Computed values

cobalt gold oxide (CoAuO2) (R-3m), evaluated at temperature T = 600 K | r2SCAN+U | frequency below which heat is carried in 100 nm grains (50%) 191 cm-1 | frequency below which heat is carried in 100 nm grains (90%) 339 cm-1